We ran r2SCAN on C on As's site next to Se on As's site in zinc-blende GaAs (space group F-43m) (charge 0) (remark: such values missed their lab check; one k-point can split like atoms by about 0.3 eV) and found that its initial-state chemical shift of the As 3d binding energy with respect to the defect-free host, averaged over 2 atoms located 3.4 Å from the center of the defect is 0.00 eV, its initial-state chemical shift of the As 3d binding energy with respect to the defect-free host, averaged over 4 atoms located 5.2 Å from the center of the defect is -0.11 eV and its defect-induced change in the 3d binding energy of one arsenic atom 5.9 Å from the center of the defect (initial-state model, relative to the perfect crystal) is -0.11 eV.